Computed values

Formula; Case; Theory; Remark; Ground-state intrinsic atomic orbital (IAO) charge on the germanium atom [e]
coherent epitaxial Si0.5Ge0.5 film on Si(001); "Ge atom (bonded to 3 Si at 2.42 to 2.49 Å; 2.0 Å from the defect's centre; 0.8 Å into the Si0.5Ge0.5 from the interface) at a Si vacancy (charge -1; spin moment 1 μB; 2.1 Å into the Si0.5Ge0.5 from the interface) in a stack"; HSE06; one small model of the interface; -0.23